Simulation summary

crystal  symmetry  method  remark  result
cubic Zr<sub>6</sub>PdZn  Pm-3, no. 200  r²SCAN  the magnetic order is undecided  net spin moment 0.09 μ_B/atom
Y5InTe4  Immm  r2SCAN+rVV10  -  formation enthalpy -1.38 eV atom⁻¹
hexagonal GeSb<sub>4</sub>Te<sub>7</sub>  P-3m1, no. 164  HSE  -  calculated minimum direct band gap 0.54 eV
trigonal Ba<sub>3</sub>MgNb<sub>2</sub>O<sub>9</sub>  P-3m1, no. 164  DD-RSH-CAM with spin-orbit coupling  -  calculated minimum direct energy gap less the fundamental gap with the dielectric-dependent range-separated hybrid DD-RSH-CAM 0.23 eV